With DD-r2SCANH, we obtain for a Li substitutional on Ni (Li_Ni) in NiCdC2O6 (R-3) (1 in 7) a M_tot per cell of 11 μ_B and a largest atomic spin magnetic moment of 1.763 μ_B.

With r2SCAN, we obtain for a Sn substitutional on In (Sn_In) in InPbCsCl6 (P312) (25% Sn) a M_tot per cell of 1 μ_B and a largest atomic spin magnetic moment of 0.307 μ_B.

With PBEsol, we obtain for a Fe substitutional on Si (Fe_Si) in reidite (zirconium(IV) silicate) (1 in 8) a M_tot per cell of 4 μ_B and a largest atomic spin magnetic moment of 2.847 μ_B.

Calculations on an I substitutional on S (I_S) (site 1 of 2) in Zn3S2Te (P3m1) (25% I) with r2SCAN yield a M_tot per cell of 0.968 μ_B and a largest atomic spin magnetic moment of 0.244 μ_B.

With r2SCAN, we obtain for a C substitutional on N (C_N) (next to 1 Ge and 3 Si) in ZrGe2Si3N8 (Imm2) (1 in 16) a M_tot per cell of 0.999 μ_B and a largest atomic spin magnetic moment of 0.294 μ_B.

Calculations on a neutral F interstitial (F_i) in GdSF (gadolinium sulfofluoride) (P4/nmm) (24-atom cell) with r2SCAN (remark: doubtful: the cell isn't fully relaxed) yield a M_tot per cell of 57 μ_B and a largest atomic spin magnetic moment of 6.993 μ_B.

With r2SCAN, we obtain for a neutral missing Cl atom (v_Cl) in CuH3NCl (I2_13) (48-atom cell) a M_tot per cell of 1 μ_B and a largest atomic spin magnetic moment of 0.131 μ_B.

Calculations on a Ni substitutional on Rh (Ni_Rh) in RhAcH6 (R-3m) (1 in 4) with r2SCAN+rVV10 (remark: doubtful: the moment doesn't fit the electron count, so bands are partly filled on this k-mesh) yield a M_tot per cell of 0.621 μ_B and a largest atomic spin magnetic moment of 0.223 μ_B.

With r2SCAN+rVV10, we obtain for a neutral missing Cl atom (v_Cl) in K4CdCl6 (tetrapotassium cadmium hexachloride) (R-3c) (44-atom cell) a M_tot per cell of 1 μ_B and a largest atomic spin magnetic moment of 0.276 μ_B.

With r2SCAN, we obtain for a Bi substitutional on W (Bi_W) (4-fold site) in La2W3O12 (lanthanum(III) tungstate) (C2/c) (1 in 6) a M_tot per cell of 1 μ_B and a largest atomic spin magnetic moment of 0.227 μ_B.

With r2SCAN, we obtain for a neutral N vacancy (next to 2 Ga and 2 In) in InGa3N4 (Pmm2) (32-atom cell) (remark: doubtful) a M_tot per cell of 0.112 μ_B and a largest atomic spin magnetic moment of 0.008 μ_B.

Calculations on Mg substituting for Zr (8-fold site) in Zr3GeO8 (I-42m) (1 in 6) with rMGGAC yield a M_tot per cell of 2 μ_B and a largest atomic spin magnetic moment of 0.195 μ_B.

With r2SCAN, we obtain for Pd substituting for Zn in ZnWO4 (P2/c) (1 in 4) a M_tot per cell of 2 μ_B and a largest atomic spin magnetic moment of 1.320 μ_B.

Calculations on Na substituting for Si in stishovite (SiO2) (P42/mnm) (1 in 16) with r2SCAN+D3(BJ) (remark: doubtful: the moment doesn't fit the electron count, so bands are partly filled on this k-mesh) yield a M_tot per cell of 2.33 μ_B and a largest atomic spin magnetic moment of 0.275 μ_B.

Calculations on neutral F at an interstitial site (F_i) in YScO3 (yttrium orthoscandate) (R-3) (40-atom cell) with r2SCAN yield a M_tot per cell of 1 μ_B and a largest atomic spin magnetic moment of 0.721 μ_B.

Calculations on a neutral missing Cl atom (v_Cl) (3-fold site) in AgNaCl6 (P-1) (32-atom cell) with BEEF-vdW yield a M_tot per cell of 1.002 μ_B and a largest atomic spin magnetic moment of 0.296 μ_B.